Density: theory against experiment

### fcc La
| source | value | notes |
|---|---|---|
| PBE | 6.26 g/cm³ | calculated |
| r²SCAN | 6.25 g/cm³ | calculated |
| PBEsol | 6.814 g/cm³ | calculated |
| lab | 6.17 g/cm³ | β (cubic) |

### 2H-CoO2H
| source | value | notes |
|---|---|---|
| r2SCAN+rVV10 | 5.08 g/cm³ | calculated |
| PBE | 4.89 g/cm³ | calculated |
| lab | 4.912 g/cm³ | heterogenite, calculated from X-ray cell |

### fluorite NpO2
| source | value | notes |
|---|---|---|
| r²SCAN | 11.17 g/cm³ | calculated |
| PBEsol | 11.83 g/cm³ | calculated |
| HSE06 | 11.27 g/cm³ | calculated |
| lab | 11.11 g/cm³ | cubic |
| lab | 11.14 g/cm³ | fluorite |
| lab | 11.1 g/cm³ | fluorite |

### DyH2 (Fm-3m)
| source | value | notes |
|---|---|---|
| PBE | 7.76 g/cm³ | calculated |
| r²SCAN | 7.86 g/cm³ | calculated |
| PBEsol | 7.786 g/cm³ | calculated |
| lab | 7.76 g/cm³ | fluorite |

### Eu2CuS3 (Pnma)
| source | value | notes |
|---|---|---|
| r²SCAN | 6.07 g/cm³ | calculated |
| lab | 5.85 g/cm³ | orthorhombic, X-ray density |

### FeIr3 (Pm-3m)
| source | value | notes |
|---|---|---|
| PBEsol | 19.62 g/cm³ | calculated |
| PBE | 18.93 g/cm³ | calculated |
| r²SCAN | 19.05 g/cm³ | calculated |
| lab | 19.3 g/cm³ | chengdeite, X-ray density |

### V3B2 (P4/mbm)
| source | value | notes |
|---|---|---|
| r²SCAN | 5.93 g/cm³ | calculated |
| LDA | 6.18 g/cm³ | calculated |
| PBEsol | 6.02 g/cm³ | calculated |
| lab | 5.83 g/cm³ | X-ray |
| lab | 5.6 g/cm³ | U3Si2 type |
| lab | 5.787 g/cm³ | X-ray density |
| lab | 5.75 g/cm³ | tetragonal, theoretical (X-ray) density |

### cubic KY3F10
| source | value | notes |
|---|---|---|
| r2SCAN0 | 4.34 g/cm³ | calculated |
| r²SCAN | 4.29 g/cm³ | calculated |
| lab | 4.28 g/cm³ | cubic, 300 K |